Simulation summary

formula	case	method	remark	¹⁷O quadrupole coupling constant (C_Q) [MHz]
Ga2O3 (amorphous)	O atom (bonded to 3 Ga at 1.85 to 1.91 Å), defect-free, quenched sample 3	LAK on r2SCAN geometries	such values missed their lab check; a learned potential made the glass	5.30